Formula  Symmetry  Functional  V/N [Å3/atom]
Cs2TlHgBr4Cl2  No. 139  r²SCAN+rVV10  34.0